Simulation summary

When rock-salt strontium selenide is calculated with LDA, the Poisson's ratio from the Hill-averaged bulk and shear moduli is 0.241, the aggregate compressional wave velocity V$_{P}$ is 4.372 km/s, the transverse elastic wave velocity in the polycrystal is 2.553 km/s and the Debye characteristic temperature from elastic data is 274.8 K.
When an atomically thin sheet of W$_{3}$S$_{5}$Se (+2.25% uniaxial strain along the shortest lattice vector) is calculated with BLYP (remark: doubtful), the electron affinity (EA) is 3.64 eV.
When ordered Sn$_{0.125}$Si$_{0.875}$ (space group #38) (same cell size and shape as GeSi$_{7}$) is calculated with GGA-PBEsol, the polycrystalline shear modulus in the Voigt-Reuss-Hill approximation is 50.83 GPa, the E$_{VRH}$ is 131.6 GPa, the Poisson's ratio from the Hill-averaged bulk and shear moduli is 0.295, the aggregate compressional wave velocity V$_{P}$ is 7.370 km/s, the transverse elastic wave velocity in the polycrystal is 3.976 km/s and the Debye characteristic temperature from elastic data is 483.9 K.
We ran LDA on LiMgCl$_{2}$ (space group #123) (at 10 gigapascals) and found that its near-Fermi-level density of states (DOS, window half-width ≈ 0.2 eV) is 0.435 states/eV per atom and its ⟨v$_{F}$⟩ is 4.255 10⁵ m/s.